We ran rev-vdW-DF2 on h-BN [No. 194] (-0.8% uniaxial strain along [1-100]) and found that its unit-cell parameter a is 2.496 Å, its lattice parameter c is 6.545 Å, its mass per unit volume is 2.323 g/cm³, its mean nearest-neighbour distance is 1.441 Å, its minimum first-shell coordination distance d<sub>min</sub> of N is 1.441 Å and its longest N–neighbour distance in the first coordination sphere is 1.447 Å. In experiments on unstrained BN (hexagonal, P63/mmc), the density is 2.25 g/cm³ (theoretical). In experiments on unstrained BN (hexagonal, graphite-like, P63/mmc), a = 2.504, c = 6.674 Å.
When SnSiGe<sub>2</sub> [No. 156] (+1.5% uniaxial strain along [1-100]) is calculated with DFT-PBE, the unit-cell parameter a is 4.221 Å, the lattice parameter c is 20.47 Å, the mass per unit volume is 4.652 g/cm³, the mean nearest-neighbour distance is 2.508 Å, the minimum first-shell coordination distance d<sub>min</sub> of Si is 2.423 Å and the longest Si–neighbour distance in the first coordination sphere is 2.546 Å.
When LiCuV₂O₄ (lithium copper vanadium oxide) [Imma] is calculated with PBE+U, the unit-cell parameter a is 6.094 Å, the cell length b is 8.498 Å and the lattice parameter c is 6.065 Å.
When YTaO4 [P-4m2] is calculated with DFT-PBEsol, the unit-cell parameter a is 3.556 Å, the lattice parameter c is 5.335 Å, the mass per unit volume is 8.217 g/cm³ and the mean nearest-neighbour distance is 2.097 Å. Measurements on YTaO4 (phase not stated) find a density of 7.5 g/cm³ (Nb-activated phosphor).